{"formula": "wurtzite GaN", "sg": "P63mc", "case": "Li on Ga's site next to Mn on Ga's site, charge +1, spin 1/2, about Cs symmetry, nucleus: Ga with 4 N at 1.92 to 2.03 Å, 3.2 Å from the atom with the most spin, mean of 2 alike", "xc": "HSE06", "remark": "the ground state is unsure; may not be the lowest state of this charge; may be spin-contaminated; the isotropic part lacks core polarization", "A_iso(⁶⁹Ga) [MHz]": 52.7, "⁶⁹Ga anisotropic hyperfine parameter b (A∥ = a + 2b) [MHz]": 3.77}